Computed values

[DFT (PBE)] RhPtAl2 (P4/mmm), (110) surface, 4.4 Å film: E_vac − EF = 4.87 eV
[r2SCAN meta-GGA] MoWTe4, substitutional bismuth impurity at the tellurium site (next to 2 Mo and 1 W) in a sheet, 1 in 24: E_vac − EF = 4.93 eV